DFT results

formula & system & theory & remark & Ge 2p CLS vs. the mean BE in the defect-free Si$_{0.5}$Ge$_{0.5}$ interior [eV] \\
\hline
fully strained Si$_{0.5}$Ge$_{0.5}$ epilayer on (001)-oriented silicon & Ge atom (bonded to 1 Si at 2.41 Å and 2 Ge at 2.46 to 2.53 Å; 2.0 Å from the defect's centre; 2.0 Å into the Si0.5Ge0.5 from the interface) at a Si vacancy (charge -1; spin moment 1 μB; 0.7 Å into the Si0.5Ge0.5 from the interface) in a stack & PBEsol ΔSCF on HSE06 geometries & atoms' shifts narrowly missed their lab check; one small model of the interface; the mean of any spin-split line & -0.69 \\